rev-vdW-DF2 run on adlayer of Cp on Mo/Si-terminated tetragonal MoSi2(110), 1.25 nm² cell (remark: not checked against measurements) finished: E_form per adsorbate (mean, 0.8 nm⁻², reference states CH4(g), H2(g)) = 4.84 eV, E_form per adsorbate (mean, 1.6 nm⁻², reference states CH4(g), H2(g)) = 4.94 eV, E_form per adsorbate (mean, 2.4 nm⁻², reference states CH4(g), H2(g)) = 4.97 eV, E_form per adsorbate (mean, 3.2 nm⁻², reference states CH4(g), H2(g)) = 5.14 eV, E_form per adsorbate (mean, 4.0 nm⁻², reference states CH4(g), H2(g)) = 5.50 eV, E_form per adsorbate (mean, 4.8 nm⁻², reference states CH4(g), H2(g)) = 5.75 eV
optB88-vdW//rev-vdW-DF2 run on adlayer of Cp on Si-terminated C54-TiSi2(111), 1.82 nm² cell (remark: not checked against measurements) finished: E_form per adsorbate (mean, 0.6 nm⁻², reference states CH4(g), H2(g)) = 5.40 eV, E_form per adsorbate (mean, 1.1 nm⁻², reference states CH4(g), H2(g)) = 5.40 eV, E_form per adsorbate (mean, 2.2 nm⁻², reference states CH4(g), H2(g)) = 5.39 eV, E_form per adsorbate (mean, 3.3 nm⁻², reference states CH4(g), H2(g)) = 5.54 eV, E_form per adsorbate (mean, 3.9 nm⁻², reference states CH4(g), H2(g)) = 5.59 eV, E_form per adsorbate (mean, 4.4 nm⁻², reference states CH4(g), H2(g)) = 5.67 eV
r²SCAN+rVV10//rev-vdW-DF2 run on SiF* on Mo(110), 1.12 nm² cell finished: coverage-dependent average formation energy per adsorbate, θ = 13.4 nm⁻², relative to HF, SiH4 and H2 in the gas phase = -2.28 eV
optB88-vdW//rev-vdW-DF2 run on an adlayer of atomic Ir on Ir(111), 1.03 nm² cell (remark: not checked against measurements) finished: E_f per adsorbate at 1.0 nm⁻² (average, referenced to bulk Ir) = 1.73 eV, E_f per adsorbate at 15.5 nm⁻² (average, referenced to bulk Ir) = -0.01 eV